Computed values

| Crystal | Symmetry | System | Functional | Remark | Result |
|---|---|---|---|---|---|
| monoclinic Cs2IBr3 | Cm, monoclinic | - | r²SCAN | doubtful | hole mass (harmonic mean over directions) 1.250 m_e |
| cubic copper palladium oxide (Cu4PdO8) | F-43m, cubic | - | PBEsol+SOC | doubtful | magnetic moment 0.00 μB per atom |
| tetragonal Li4MgZnCd2As4 | I-42m, tetragonal | - | HSE06 | - | hole mass (harmonic mean over directions) 0.193 m_e; energy of mixing from Li2MgCdAs2 and Li2ZnCdAs2 in the P-4m2 structure 1.448 meV/atom |
| monoclinic Au4AgSn intermetallic | C2/m, monoclinic | - | PBEsol | - | density of states within about 0.2 eV of the Fermi level 0.242 states/eV per atom |
| gamma-WO3 | - | substitutional lutetium impurity at the tungsten site (Lu_W) (site 2 of 2), 1-in-8 replacement | HSE06 | doubtful: it includes the strain energy of another functional's geometry | substitution energy 3.89 eV |
| monoclinic Na2Ga2SSe3 | C2, monoclinic | neutral gallium-site vacancy (V_Ga), calculated in a cell of 48 atoms | PBEsol | - | net spin moment of the cell 1 μB; largest spin moment on one atom 0.240 μB |
| LiNbO3-type ZnGeO3 | R3c, rhombohedral | substitutional tin impurity at the germanium site (Sn_Ge), 1-in-8 replacement | HSE06 | - | theoretical widest gap near the Fermi level 3.547 eV; theoretical gap between filled and empty levels 3.547 eV |
| orthorhombic gold indium antimonide (Au4In3Sb) | Pmm2, orthorhombic | - | WC | doubtful: it includes the strain energy of another functional's geometry | formation energy -0.14 eV per atom |
| triclinic gold silver indium antimonide (Au5Ag2In6Sb2) | P1, triclinic | substitutional tin impurity at the indium site (Sn_In) (site 4 of 6), 1-in-12 replacement | r2SCAN+SOC | doubtful: it includes the strain energy of another functional's geometry | substitution energy 0.41 eV |
| monoclinic strontium tantalum nitride (Sr2TaN3) | C2/c, monoclinic | substitutional phosphorus impurity at the nitrogen site (P_N) (site 1 of 4), 1-in-12 replacement | PBEsol | - | substitution energy 1.41 eV |
| orthorhombic strontium zinc oxide (SrZnO2) | Pnma, orthorhombic | (100)-oriented surface, 5.8 Å thick film | PBEsol | doubtful: the cells may differ in a second way, such as a distortion that only some of them made, so their differences needn't come from the stated change | surface energy 1.03 J/m² |
| monoclinic calcium lanthanum nitride (Ca5LaN4) | C2/m, monoclinic | (100)-oriented surface, 22.7 Å thick film | r²SCAN | - | density of states within about 0.2 eV of the Fermi level 0.292 states/eV per atom |
| rhombohedral magnesium cadmium zinc selenide (Mg2Cd4ZnSe7) | R3m, rhombohedral | neutral magnesium-site vacancy (V_Mg) (site 1 of 2), calculated in a cell of 42 atoms | r²SCAN | - | mean outward shift of the defect site's first shell of neighbours -0.062 Å; largest shift of a host atom 0.254 Å |
| β-Al2TiO5 | Cmcm, orthorhombic | substitutional zinc impurity at the titanium site (Zn_Ti), 1-in-6 replacement | r²SCAN | doubtful: the moment doesn't fit the electron count, so bands are partly filled on this k-mesh | net spin moment of the cell 0.895 μB; largest spin moment on one atom 0.151 μB |
| potassium manganese oxide (KMnO4) | - | (001) slab, roughly 11 angstroms thick | PBEsol+U | - | theoretical band gap 2.08 eV |
| rhombohedral Cu4C4N4Se3S | R3m, rhombohedral | - | HSE06 | - | electron effective mass 0.47 electron masses |